compound & symmetry & case & theory & remark & result \\
\hline
InSn2 & Pnnm & on the lattice of AuSn2 & GGA-PBEsol & - & mean distance to the nearest neighbour 2.714 Å; mean distance from the In site to its 6 nearest neighbours 2.760 Å \\
tetragonal Ca3Ti2O7 & I4/mmm & lattice fixed to that of Sr3Ti2O7 & HSE & - & mean distance to the nearest neighbour 2.097 Å; mean distance from the Ca site to its first shell of neighbours 2.707 Å \\
trigonal RbAgTiF6 & P312 & lattice fixed to that of KAgTiF6 & r²SCAN & - & mean distance to the nearest neighbour 2.026 Å; mean distance from the Rb site to its 6 nearest neighbours 2.724 Å \\
rhombohedral MgHg3SeTe3 & R3m & lattice fixed to that of CdHg3SeTe3 & r²SCAN & - & mean distance to the nearest neighbour 2.738 Å; mean distance from the Mg site to its 4 nearest neighbours 2.764 Å \\
wurtzite gallium(III) nitride & - & +4.5% [0001]/[1-100] shear strain & r²SCAN & - & mean distance to the nearest neighbour 1.943 Å; shortest distance from Ga to its first shell of neighbours 1.942 Å; longest distance from Ga to its first shell of neighbours 1.960 Å \\
InSb2Te & P-1 & -1.5% biaxial strain in the (010) plane, other dimensions held & GGA-PBEsol & - & mean distance to the nearest neighbour 2.920 Å; shortest distance from Sb to its first shell of neighbours 2.903 Å; longest distance from Sb to its first shell of neighbours 3.247 Å \\
tetragonal BeZn2CdS4 & P-42m & lattice fixed to that of BeZn2CdSe4 & r²SCAN & - & mean distance to the nearest neighbour 2.367 Å; mean distance from the S site to its 4 nearest neighbours 2.455 Å \\
cubic strontium hexafluorotitanate & Fm-3m & lattice fixed to that of SrGeF6 & HSE & - & mean distance to the nearest neighbour 1.919 Å; mean distance from the Ti site to its 6 nearest neighbours 1.855 Å \\
CuGe2P3 & Imm2 & on the lattice of CuSi2P3 & r²SCAN & - & mean distance to the nearest neighbour 2.216 Å; mean distance from the Ge site to its 4 nearest neighbours 2.295 Å \\
tetragonal TiNiCo5 & P4/mmm & lattice fixed to that of TiNiPt5 & r²SCAN & doubtful & mean distance to the nearest neighbour 2.612 Å; mean distance from the Co site to its first shell of neighbours 2.704 Å \\
tetragonal MgY2ZrN4 & I-42m & lattice fixed to that of MgIn2ZrN4 & r²SCAN & - & mean distance to the nearest neighbour 2.091 Å; mean distance from the Y site to its 4 nearest neighbours 2.196 Å \\
Ga8PAs5Sb2 & R3m & on the lattice of Al8PAs5Sb2 & r²SCAN & - & mean distance to the nearest neighbour 2.467 Å; mean distance from the Ga site to its 4 nearest neighbours 2.504 Å \\
tetragonal Mg2AgGaSe4 & I-42m & +2.25% [100]/[001] shear strain & r²SCAN & - & mean distance to the nearest neighbour 2.484 Å; shortest distance from Mg to its first shell of neighbours 2.565 Å; longest distance from Mg to its first shell of neighbours 2.575 Å \\
trigonal Zr2HfS2Se4 & P3m1 & lattice fixed to that of Zr2PtS2Se4 & r2SCAN+rVV10 & - & mean distance to the nearest neighbour 2.615 Å; mean distance from the Hf site to its 6 nearest neighbours 2.602 Å \\
RbNbO3 & R3m & on the lattice of KNbO3 & r²SCAN & - & mean distance to the nearest neighbour 2.070 Å; mean distance from the Rb site to its 12 nearest neighbours 2.845 Å \\
Bi2Ga2AlSb5 & R3m & on the lattice of In2Ga2AlSb5 & r²SCAN & - & mean distance to the nearest neighbour 2.786 Å; mean distance from the Bi site to its 4 nearest neighbours 3.046 Å \\